DFT results

We ran DFT-LDA on YSc2N3 (P4/mmm, #123) (+0.75% biaxial strain in the (100) plane) and found that its elastic strain energy is 1.725 meV/atom and its mean in-plane normal stress in the tension-positive convention is 3.361 GPa.
When Ga4TeSe3 (P3m1, #156) (+1% biaxial strain in the (0001) plane, other dimensions held) is calculated with PET-OMat-S+D3(BJ) (machine-learned potential), the elastic strain energy is 1.709 meV/atom and the mean in-plane normal stress in the tension-positive convention is 1.034 GPa.